DFT results

Task: estimate the r²SCAN+rVV10 result for a C atom (in a molecule with no bond to the surface; bonded to N and 2 C; C-N 1.36 Å, C-C 1.40 to 1.41 Å) of intact adsorbed benzotriazole on hydroxylated α-Al2O3(0001) surface with 15.3 bridging OH groups per nm² (coverage 0.73 per nm²).
Answer: height above the topmost non-hydrogen atom of the adsorbate-free surface 2.8 Å

Q: What does harmonic transition-state theory on optB88-vdW//rev-vdW-DF2 give for the reaction Al(CH3)3* → Al(CH3)2* + CH3* on Al/Ni-terminated NiAl(110) precovered with 1.2 dmap per nm² (1.64 nm² cell, dmap: 1-dimethylamino-2-propoxide) (remark: the same calculation in rev-vdW-DF2 missed its lab check on clean surfaces' barriers; the layer rearranges into a lower form than its reference; counts from the reactant's rearranged layer; the top may be too high, as its layer is in a higher form than the reactant's; the search may have missed a lower arrangement of the layer; may be too fast, as any rise to the separated fragments isn't counted)?
A: The lg(k_fwd/s⁻¹) at 200 °C is 7.0, the lg(k_fwd/s⁻¹) at 300 °C is 8.0 and the lg(k_fwd/s⁻¹) at 400 °C is 8.8.

Task: estimate the transition-state theory on r²SCAN+rVV10 result for the reaction Ge-Se + H2S → Ge-SH + H-Se of one molecule with one Ge-Se bond in amorphous phase of GeSe2 (at one 2.44 Å bond picked for a low transition state, with the attacked Ge bonded to 2 Se, and the leaving Se to 2 Ge at an angle of 94° to the bond) (remark: not checked against measurements; a learned potential made the glass; the attacked bond doesn't fully break; no tunnelling or back reaction).
Answer: log10 of the attempt frequency in s⁻¹ at 900 °C, including the zero-point energy factor 12.9

Task: estimate the RPBE on r²SCAN geometries result for a Be_{Nb} center in niobium subnitride in P-31m (remark: not checked against measurements).
Answer: Be impurity formation energy, referenced to bulk Be and bulk Nb 2.19 eV

Q: What does LDA give for a coherent, periodic (111) multilayer of perovskite-phase SrTiO3 and BaTiO3 (1 and 3 cation planes in turn, stress-free, space group R3m, pseudocubic axes a ≤ b ≤ c) (remark: the same calculation in r2SCAN+rVV10 missed its lab check; the cell is polar, so this may be a frozen ferroelectric's response; omits the quantum motion that keeps real SrTiO3 non-polar)?
A: The relative weight of the soft mode in the phonon part of the permittivity (E ∥ a) is 0.28, the relative weight of the soft mode in the phonon part of the permittivity (E ∥ b) is 0.28 and the proportion of the ionic dielectric response along c arising from the soft phonon is 0.28.

Task: estimate the r²SCAN with HSE06 band edges result for Si on Zn's site in zinc-blende ZnS in F-43m (with the pure elements as reservoirs) (remark: not checked against measurements).
Answer: defect formation energy E^f for a mid-gap Fermi level 2.18 eV and equilibrium charge state for a mid-gap Fermi level 2 e

Task: estimate the HSE06 result for a Si vacancy near the interface in a Hf0.5Zr0.5O2/SiO2/Si(001) stack (7.2 Å into the Si from interface 1, the upper (001) face of Si against SiO2, at a site bonded to 4 Si) (remark: one site in one model; the defect moves or rebonds away from this site; this method missed its lab check; includes rebonding).
Answer: charge transition level above the Si VBM for -1 → -2, at the fixed geometry of the initial charge state 0.97 eV, E(q = -2, geometry of q = -1) − E(q = -2, relaxed geometry) 0.03 eV, charge transition level above the Si VBM for -2 → -1, at the fixed geometry of the initial charge state 0.68 eV, E(q = -1, geometry of q = -2) − E(q = -1, relaxed geometry) 0.27 eV and mass-weighted distortion ΔQ (-1/-2) 3.9 amu^½ Å

Q: What does r²SCAN+rVV10 give for a surface O atom (bonded to Si, and to Sb of the adsorbate; 0.3 Å below the adsorbate-free surface's top heavy atom) beside the adsorbed product of the step O-SbCl2* + H2S → O-SbCl(SH)* + HCl (earlier: SbCl3 binds at O-H and loses Cl as HCl) on α-cristobalite SiO2(101) slab with single (Q3) silanols at a coverage of 4.9 nm⁻² (coverage 0.61 per nm²) (remark: the product may have lower forms)?
A: The O-Si bond distance is 1.61 Å and the O(surface)-Sb(adsorbate) bond distance is 1.96 Å.